r2SCAN+rVV10 gives the 197Au Mössbauer effect in Cs2CeAu2Se4 in C2/m a quadrupole splitting ΔEQ of Au of 2.49 mm/s, a principal EFG component Vzz at the Au site of 23.4 ×10²¹ V/m² and an asymmetry parameter η of the Au EFG tensor of 0.17.